Calculated properties

r2SCAN gives Zr2Ni2GaBi (I-42d) (at 300 K) a phonon frequency below which 50% of the heat is carried of 63 cm-1 and a phonon frequency below which 90% of the heat is carried of 138 cm-1.

r2SCAN+rVV10 predicts that Na2Ca3Br8 (#12) has a mean force-constant self-term for Na of 29 N/m, a mean force-constant self-term for Ca of 87 N/m and a mean force-constant self-term for Br of 49 N/m.

HSE06 with spin–orbit coupling predicts that electron carriers in ordered HgGe0.5Si0.5P2 (#82) has a Seebeck coefficient at 600 K and a carrier concentration of 1e+18 cm⁻³ of -413 μV/K, a Seebeck coefficient at 600 K and a carrier concentration of 1e+19 cm⁻³ of -243 μV/K and a Seebeck coefficient at 600 K and a carrier concentration of 1e+20 cm⁻³ of -119 μV/K.

r2SCAN predicts that LiNi2Sn (#225) has an electron-phonon resistivity at 300 K of 9.3 μΩ·cm.

HSE06 with spin–orbit coupling predicts that p-type carriers in CsCa(N3)3·H2O (#2) (remark: The holes are so heavy that they may hop rather than move in bands, which the calculation assumes) has a Seebeck coefficient at 300 K and a carrier concentration of 1e+18 cm⁻³ of 701 μV/K, a Seebeck coefficient at 300 K and a carrier concentration of 1e+19 cm⁻³ of 503 μV/K, a Seebeck coefficient at 300 K and a carrier concentration of 1e+20 cm⁻³ of 305 μV/K and a Seebeck coefficient at 300 K and a carrier concentration of 1e+21 cm⁻³ of 112 μV/K.

r2SCAN gives Heusler Fe2VGa an rms atomic displacement of iron per Cartesian direction at 0 K of 0.039 angstrom, an rms atomic displacement of vanadium per Cartesian direction at 0 K of 0.040 angstrom and an rms atomic displacement of gallium per Cartesian direction at 0 K of 0.038 angstrom.

r2SCAN gives La3Y13O24 (#1) a largest linear electro-optic coefficient of 0.30 pm/V, a maximum n³r of 2.25 pm/V and a maximum electro-optic figure of merit n³r/ε (ε along the field) of 0.16 pm/V.

r2SCAN gives Sr4RhNbO8 (#65) (temperature: 300 K) a cubic anharmonic force as a percentage of the harmonic force at classical thermal displacements of 14, a percent of heat-carrying phonon scattering due to four-phonon processes of 20 and an off-diagonal contribution to lattice thermal conductivity in percent of 14.